First-principles data

We ran PBEsol on trigonal barium zirconium trisulfide (11$\bar{2}$0) in P3m1 (4.5 Å slab) and found that its calculated lowest direct band-gap energy E$_{dir}$ is 2.594 eV. Measurements on bulk BaZrS3 (perovskite, Pnma) find a band gap of 1.73 eV (direct, UV-Vis and photoluminescence).